With TM, we obtain for Nb<sub>2</sub>C in #164 (+1.5% biaxial strain in the (10-10) plane) a mean atomic volume of 14.2 Å^3/atom.
Calculations on Co<sub>2</sub>NiIn<sub>2</sub> in #160 with r²SCAN yield a ΔH<sub>f</sub> of 0.16 eV per atom.
With PET-MAD-S 1.6 (machine-learned potential), we obtain for LaAgSbF in #129 (-2% uniaxial strain along [001]) a mean atomic volume of 21.3 Å^3/atom.
With r²SCAN, we obtain for Ti<sub>2</sub>CrCoPt<sub>2</sub>Al<sub>2</sub> in #47 (+0.75% uniaxial strain along [100]) (remark: doubtful) a net magnetic moment μ of 0.13 μB per atom.
Calculations on Mg<sub>2</sub>Ga<sub>2</sub>O<sub>2</sub>Se<sub>3</sub> in #164 with r2SCAN+D3(BJ) yield a mean atomic volume of 18.3 Å^3/atom.
Calculations on MnGeF<sub>4</sub> in #15 with PBEsol+DMFT yield a maximum dynamically screened moment of a d shell in the paramagnetic state of 4.912 Bohr magnetons and a max. instantaneous d moment of 4.921 Bohr magnetons.
With HSE06, we obtain for Gd<sub>2</sub>Pd<sub>6</sub>In in #164 a mean atomic volume of 19.1 Å^3/atom.
Calculations on Mn<sub>2</sub>IrCo<sub>2</sub>PdGa<sub>2</sub> in #115 with r²SCAN yield a mean atomic volume of 13.1 Å^3/atom.